With r²SCAN, we obtain for the (211) ZrCu2Zn surface [Fm-3m] a work function of 4.0 eV.
Calculations on the (311) AsTe surface [Fm-3m] with r²SCAN+rVV10 yield a work function of 4.4 eV.
Calculations on the (110) Fe2Ni5Ga surface [Fmmm] with r²SCAN yield a work function of 4.9 eV.
With r²SCAN, we obtain for the (041) Y3Mg2Pd3 surface [Cmcm] a work function of 3.5 eV.
With r²SCAN, we obtain for the (110) TaGe surface [Pnma] a work function of 4.5 eV.
Calculations on the (121) surface of Sc3Ag4Al4 [Immm] with r²SCAN yield a work function of 4.2 eV.
Calculations on the (011) Ti5P3 surface [Pnma] with r²SCAN yield a work function of 4.0 eV.
With r²SCAN+rVV10, we obtain for the (100) GdPt surface [Pnma] a work function of 3.9 eV.
With r²SCAN, we obtain for the (212) surface of TaRu2Pt [P4/mmm] a work function of 4.6 eV.
With r²SCAN, we obtain for the (131) V5Si surface [Cmmm] a work function of 4.7 eV.
Calculations on the (10-17) surface of LuHfN2 [R-3m] with r²SCAN yield a work function of 2.8 eV.
Calculations on the (10-10) Mg3Rh2Cd3 surface [P-62m] with r²SCAN yield a work function of 3.5 eV.
With LDA, we obtain for the (10-11) surface of ScWSi [P-62m] a work function of 4.2 eV.
With r²SCAN, we obtain for the (22-43) C40 tantalum disilicide surface [P6222] a work function of 4.5 eV. As measured, TaSi2 (P6222) has a work function of 4.71 eV (298 K).
With r²SCAN+rVV10, we obtain for the (110) Sc3Cu2Ag surface [P4/mmm] a work function of 3.7 eV.
With RPBE, we obtain for the (010) Pd2B surface [Pnnm] a work function of 4.3 eV.